## reaction MoO2(acac)2(g) + 3 H2O(g) → Mo(s) + 1/2 C2H4(g) + 9 HCHO(g), acac: acetylacetonate
RPBE//rev-vdW-DF2 results
remark: this method missed its lab check, putting depositions too far uphill
ΔE_elec of reaction: 10.27 eV
reaction free energy at 200 °C with each gas at 1 bar: 5.14 eV
reaction free energy at 300 °C with each gas at 1 bar: 4.24 eV
reaction free energy at 400 °C with each gas at 1 bar: 3.34 eV

## deposition of solid Ru from gaseous RuO4 and CH3CH2OH by RuO4 + 4 CH3CH2OH → Ru + 4 CH3CHO + 4 H2O, with all other species gaseous
r2SCAN+rVV10//rev-vdW-DF2 results
remark: this method missed its lab check, putting depositions too far uphill
ΔE_elec of reaction: -3.07 eV
reaction free energy at 200 °C with each gas at 1 bar: -5.75 eV
reaction free energy at 300 °C with each gas at 1 bar: -6.23 eV
reaction free energy at 400 °C with each gas at 1 bar: -6.72 eV